DFT results

interstitial-type O defect near the boundary of non-crystalline Al2O3 on non-crystalline SiO2, 5.5 Å into the amorphous Al2O3 from interface 2, bonded to 1 O at charge +2, bonded to 2 Al at charge -2 | HISS (remark: one site in one model; includes a wider rearrangement of the stack; not converged with the cell's size; the same calculation in HSE06 missed its lab check) | +1/0 CTL referenced to the VBM of amorphous Al2O3: 2.23 eV